Computed values

A neutral P interstitial in In2PSb (space group R3m) (28-atom cell, from the pure elements) was studied in WC (remark: doubtful: it includes the strain energy of another functional's geometry), where its defect formation energy equals 2.02 eV.
Within r²SCAN, titanium digermanide (space group Immm, no. 71) is found to have a D(E) averaged from about 0.2 eV below to about 0.2 eV above EF of 0.503 states/eV per atom and an average band velocity magnitude at EF of 6.168 10⁵ m/s.